Calculated properties

one H atom on free-standing graphene with a divacancy by RPBE-D3(0) on r2SCAN+rVV10 geometries (remark: r2SCAN+rVV10 missed the one such barrier measured; a trap on the path costs more to leave; only between two bound sites, not for getting free; leaving the opening costs more; partly strain, at r2SCAN+rVV10's lattice constant) -> energy barrier for passing through the sheet from the landing site 0.21 eV
Ir (space group Fm-3m), randomly placed Ag atoms on Ir sites, 12.0 per 100 lattice sites by DFT (PBEsol) -> crystallographic density Dx 21.1 g/cm³, ΔV/V0 vs. the defect-free crystal with equal site count (uncertainty ≥ 0.5 percentage points) 1.7 %
Mo (space group #229), cleavage along a (100) plane doped with Be at Mo sites, Γ_Be = 2.52 nm⁻² (1 per 4 primitive 2D cells), cell charge q = 0, cleaved between atomic planes spaced by 1.58 Å by r2SCAN+rVV10 on r2SCAN geometries (remark: not checked against measurements; r2SCAN probably overstates the clean faces' magnetism) -> energy per unit cross-sectional area to cleave into two relaxed surfaces 6.83 J/m²
Pca2_1 Hf0.5Zr0.5O2 (101) slab in vacuum (8 cation layers), [001] polar axis, Hf and Zr on alternating atomic planes, HCl adsorbed on both surfaces at 3 per 37 Å² each by PBEsol on r2SCAN+rVV10 geometries (remark: not checked against measurements; includes the effect of the field from its faces' net charge; it may have no barrier to the lower form; only metastable) -> surface excess energy per unit area relative to the parent crystal and gaseous HCl at 0 K, averaged over both sides 0.017 J/m², total energy referenced to the bulk monoclinic (P21/c) crystal and isolated HCl molecules at T = 0 K 60.2 meV per cation
WC (space group #187), WC prototype, fully relaxed shear in the (0001)[2-1-10] slip system by r2SCAN meta-GGA (remark: past the first instability in r2SCAN) -> ε⊥ (normal to the slip plane) at shear strain γ = 17.5% 0.9 %, ε⊥ (normal to the slip plane) at shear strain γ = 21% 1.2 %, ε⊥ (normal to the slip plane) at shear strain γ = 24.5% 1.4 %, ε⊥ (normal to the slip plane) at shear strain γ = 26.2% 1.5 %, ε⊥ (normal to the slip plane) at shear strain γ = 28% 1.6 %
O vacancy in amorphous Ga–Sn–Zn–O with a cation ratio Ga:Sn:Zn of 1:2:4, site-averaged, EF at the CBM, relative to ½O2 by HISS (remark: a learned potential made the glass; not checked against measurements; some of its traps are shallow in r2SCAN, and may ionise in a larger cell) -> defect formation energy, q = 0 3.77 eV
C (space group Fd-3m), Al on C's site next to interstitial C, charge -2, spin 1/2, about Cs symmetry, nucleus: C with 3 C at 1.40 to 1.43 Å and 1 Al at 1.80 Å, 1.4 Å from the atom with the most spin by HSE06 hybrid DFT -> A_iso(¹³C) -26.5 MHz, anisotropic ¹³C HFC A_aniso (A∥ = A_iso + 2A_aniso) -1.50 MHz, spin-up minus spin-down electron count in the atom's Voronoi cell -0.001 electrons, s-projected spin magnetization within the atom's PAW sphere -0.004 electrons, local p-channel spin population (PAW-sphere projection) -0.017 electrons
β-Si3N4 (space group P63/m), Ti on Si's site next to interstitial H, net spin 1 μB at charge 0 and 0 μB at charge -1, in a metastable form at charge -1 by DD-r2SCAN (remark: a lower electronic state was found) -> ε(0/-) − Ev 5.67 eV, Ec − ε(0/-) 1.28 eV